Q: What does HSE06 ΔSCF on r2SCAN+rVV10 geometries give for an O atom (in ClMoO2; bonded to Mo, and to Ga of the surface) of reacted MoO2Cl2 (split into ClMoO2 (on Ga and O) and Cl (on Zn)) on pristine am-InGaZnO$_{4}$ surface (adsorption density 0.86 nm⁻²) (remark: not checked against measurements; one small patch, and a learned potential made the glass; other products may be lower)?
A: The O 1s binding energy minus that of O bonded to Mo in gaseous MoO$_{2}$Cl$_{2}$ is -0.26 eV.

Task: estimate the PBEsol ΔSCF on r2SCAN+rVV10 geometries result for an O atom (in Cl2HOSi; bonded to H and Si; donating an H bond to O) of the adsorbed product of the step O-SiCl3* + H2O → O-SiCl2(OH)* + HCl (earlier: SiCl4 binds at O-H and loses Cl as HCl) on OH-terminated amorphous SiO$_{2}$ (4.1 OH nm⁻²) (adsorption density 0.69 nm⁻²) (remark: not checked against measurements; one small patch, and a learned potential made the glass; the surface is metastable, as it has a lower form; the product may have lower forms).
Answer: O 1s binding energy shift relative to O bonded to 2 H in gas-phase H$_{2}$O -1.65 eV